DFT (r2SCAN) predicts that rhombohedral V3Fe3Al2 (space group #160) has a bulk modulus of 181 GPa.

r²SCAN+rVV10 gives orthorhombic MgInCl3 (space group #62) a field gradient Vzz (Mg) of 0.37 ×10²¹ V/m², a field gradient's asymmetry (Mg) of 0.59, a quadrupole coupling size (Mg) of 1.76 MHz, a highest NQR line (Mg) of 0.498 MHz, a field gradient Vzz (In) of -2.80 ×10²¹ V/m² and a field gradient's asymmetry (In) of 0.68.

DFT (r2SCAN) predicts that Cu10ZnAl6 (space group P-31m) has a field gradient Vzz (Zn) of 1.68 ×10²¹ V/m², a field gradient's asymmetry (Zn) of 0.00, a quadrupole coupling size (Zn) of 4.95 MHz, a highest NQR line (Zn) of 1.48 MHz, a field gradient Vzz (Al) of 1.31 ×10²¹ V/m² and a field gradient's asymmetry (Al) of 0.69.

DFT (r2SCAN) predicts that monoclinic Pd8PtAl2 (space group #12) has an elastic constant (C44) of 70.6 GPa, an elastic constant (C55) of 28.4 GPa, an elastic constant (C66) of 82.2 GPa, an elastic constant (C15) of -17.9 GPa, an elastic constant (C25) of 14.4 GPa and an elastic constant (C35) of 12.7 GPa.

DFT (r2SCAN) predicts that Ni2RhPt3 (space group Cmmm) has a site moments (Rh) of 0.98 μB.

DFT (r2SCAN) predicts that monoclinic Zr2VNi4As4 (space group #6) (remark: metallic, and in good metals electrons carry most of the heat) has a bulk over shear modulus of 1.95, a longitudinal sound speed of 5.55 km/s, a transverse sound speed of 3.06 km/s, a mean sound speed of 3.41 km/s, a Debye temperature of 409 K and a minimum lattice thermal conductivity of 1.1 W/(m K).

r²SCAN+rVV10 predicts that triclinic C24H12F8I2N6O2 (space group #2) has a hole mass (at 25° from [10−1]) of 11 m_e, a hole mass (at 24° from [101]) of 26 m_e and a hole mass (at 11° from b) of 47 m_e.

hybrid DFT (HSE06) predicts that orthorhombic TlLuMnSe3 (space group #63) has a calculated band gap of 2.43 eV.